crystal, symmetry, method, result
monoclinic Zn6CuRh2, "C2/m, monoclinic", r²SCAN, interband ε2 (3 eV) 12; interband ε2 (5 eV) 8.2
cubic Ti2PdS4, "Fd-3m, cubic", r²SCAN, interband ε2 (0.5 eV) 41; interband ε2 (0.75 eV) 20; interband ε2 (1 eV) 25; interband ε2 (1.25 eV) 19; interband ε2 (1.5 eV) 16; interband ε2 (2 eV) 18
HfNbN2, Pbcm, r²SCAN, interband ε2 (0.5 eV) 19; interband ε2 (0.75 eV) 20; interband ε2 (1 eV) 15; interband ε2 (1.25 eV) 10; interband ε2 (1.5 eV) 8.6; interband ε2 (2 eV) 11
tetragonal Sn2Ga2Mg, "P4/mbm, tetragonal", r²SCAN, interband ε2 (0.5 eV) 187; interband ε2 (0.75 eV) 120; interband ε2 (1 eV) 73; interband ε2 (1.25 eV) 51; interband ε2 (1.5 eV) 46; interband ε2 (2 eV) 28
tetragonal Rh5Y2SiB2, "P4/mbm, tetragonal", r²SCAN, interband ε2 (3 eV) 13; interband ε2 (5 eV) 11
monoclinic Bi2Th3N2, "C2/m, monoclinic", r2SCAN+rVV10, interband ε2 (3 eV) 18; interband ε2 (5 eV) 10
orthorhombic AlCu2, "Cmcm, orthorhombic", r²SCAN, interband ε2 (0.5 eV) 38; interband ε2 (0.75 eV) 23; interband ε2 (1 eV) 12; interband ε2 (1.25 eV) 7.4; interband ε2 (1.5 eV) 7.0; interband ε2 (2 eV) 10
orthorhombic Cu2Pt5Si, "Pbam, orthorhombic", r²SCAN, interband ε2 (0.5 eV) 83; interband ε2 (0.75 eV) 68; interband ε2 (1 eV) 52; interband ε2 (1.25 eV) 40; interband ε2 (1.5 eV) 31; interband ε2 (2 eV) 20
monoclinic Bi4Pt2Ba3, "C2/m, monoclinic", r2SCAN+rVV10, interband ε2 (3 eV) 10; interband ε2 (5 eV) 6.9
rhombohedral CdCaTl4O8, "R3m, rhombohedral", r²SCAN, interband ε2 (0.5 eV) 0.82; interband ε2 (0.75 eV) 0.90; interband ε2 (1 eV) 0.93; interband ε2 (1.25 eV) 2.0; interband ε2 (1.5 eV) 2.5; interband ε2 (2 eV) 3.0
monoclinic Sn3GaRh2Ca2, "Cm, monoclinic", r²SCAN, interband ε2 (3 eV) 11; interband ε2 (5 eV) 7.9
Y3PdAg2, P4/mmm, r²SCAN, interband ε2 (3 eV) 4.9; interband ε2 (5 eV) 7.4
tetragonal CuNiLaAs2, "I-4m2, tetragonal", r²SCAN, interband ε2 (0.5 eV) 43; interband ε2 (0.75 eV) 45; interband ε2 (1 eV) 30; interband ε2 (1.25 eV) 19; interband ε2 (1.5 eV) 13; interband ε2 (2 eV) 13
Zr9Pt11, I4/m, r²SCAN, interband ε2 (0.5 eV) 87; interband ε2 (0.75 eV) 60; interband ε2 (1 eV) 41; interband ε2 (1.25 eV) 31; interband ε2 (1.5 eV) 24; interband ε2 (2 eV) 17
tetragonal CoMn3, "P4/mmm, tetragonal", r²SCAN, interband ε2 (0.5 eV) 19; interband ε2 (0.75 eV) 26; interband ε2 (1 eV) 17; interband ε2 (1.25 eV) 16; interband ε2 (1.5 eV) 21; interband ε2 (2 eV) 20
monoclinic In2Pt2Sr, "P21/m, monoclinic", r²SCAN, interband ε2 (3 eV) 7.2; interband ε2 (5 eV) 4.7
LaRuBN, P4/nmm, r²SCAN, interband ε2 (0.5 eV) 35; interband ε2 (0.75 eV) 29; interband ε2 (1 eV) 19; interband ε2 (1.25 eV) 12; interband ε2 (1.5 eV) 11; interband ε2 (2 eV) 12
Ag3GeS4, I-42m, r²SCAN, interband ε2 (3 eV) 2.2; interband ε2 (5 eV) 5.1
Ag4Zn5Ga2, C2/m, r²SCAN, interband ε2 (3 eV) 8.5; interband ε2 (5 eV) 2.8
orthorhombic In2Pt3Pd3, "Pmmm, orthorhombic", r²SCAN, interband ε2 (0.5 eV) 40; interband ε2 (0.75 eV) 33; interband ε2 (1 eV) 29; interband ε2 (1.25 eV) 28; interband ε2 (1.5 eV) 34; interband ε2 (2 eV) 27
monoclinic Al11PdSr, "C2/m, monoclinic", r²SCAN, interband ε2 (0.5 eV) 151; interband ε2 (0.75 eV) 104; interband ε2 (1 eV) 72; interband ε2 (1.25 eV) 58; interband ε2 (1.5 eV) 45; interband ε2 (2 eV) 29
tetragonal Bi3In12Zn, "P4/mmm, tetragonal", r²SCAN, interband ε2 (3 eV) 9.0; interband ε2 (5 eV) 1.5
SrGaAl3, I4mm, r²SCAN, interband ε2 (0.5 eV) 32; interband ε2 (0.75 eV) 19; interband ε2 (1 eV) 23; interband ε2 (1.25 eV) 22; interband ε2 (1.5 eV) 21; interband ε2 (2 eV) 31
hexagonal Bi2Au9Ca, "P63/mmc, hexagonal", r²SCAN, interband ε2 (0.5 eV) 91; interband ε2 (0.75 eV) 70; interband ε2 (1 eV) 42; interband ε2 (1.25 eV) 30; interband ε2 (1.5 eV) 25; interband ε2 (2 eV) 20
monoclinic Ga2Cu3Mg2, "C2/m, monoclinic", r²SCAN, interband ε2 (0.5 eV) 62; interband ε2 (0.75 eV) 59; interband ε2 (1 eV) 32; interband ε2 (1.25 eV) 25; interband ε2 (1.5 eV) 28; interband ε2 (2 eV) 28
cubic GaTi7N2, "Fm-3m, cubic", r²SCAN, interband ε2 (3 eV) 16; interband ε2 (5 eV) 9.1
trigonal Cu2BaLiP2, "P-3m1, trigonal", r²SCAN, interband ε2 (0.5 eV) 23; interband ε2 (0.75 eV) 13; interband ε2 (1 eV) 9.1; interband ε2 (1.25 eV) 7.8; interband ε2 (1.5 eV) 6.5; interband ε2 (2 eV) 6.1
monoclinic Au2Cu, "C2/m, monoclinic", r²SCAN, interband ε2 (3 eV) 6.9; interband ε2 (5 eV) 4.9
PdAg4Au3, C2/m, r²SCAN, interband ε2 (0.5 eV) 50; interband ε2 (0.75 eV) 16; interband ε2 (1 eV) 11; interband ε2 (1.25 eV) 8.7; interband ε2 (1.5 eV) 9.2; interband ε2 (2 eV) 7.6
YCu5Zn7, Imm2, r²SCAN, interband ε2 (0.5 eV) 167; interband ε2 (0.75 eV) 80; interband ε2 (1 eV) 49; interband ε2 (1.25 eV) 25; interband ε2 (1.5 eV) 18; interband ε2 (2 eV) 13
trigonal Ga2Ir2LaSr, "P-3m1, trigonal", r²SCAN, interband ε2 (3 eV) 12; interband ε2 (5 eV) 4.7
tetragonal MnCrNb2, "P4/mmm, tetragonal", r²SCAN, interband ε2 (0.5 eV) 42; interband ε2 (0.75 eV) 33; interband ε2 (1 eV) 23; interband ε2 (1.25 eV) 24; interband ε2 (1.5 eV) 27; interband ε2 (2 eV) 35